Simulation summary

Crystal & Symmetry & Case & Functional & Lowest zone-centre optic mode frequency (negative when imaginary) [cm⁻¹] \\
\hline
In$_{4}$PAs$_{3}$ & Pmm2 & ε$_{biax}$ = +3.6% in the (001) plane & PBE & 52.21 \\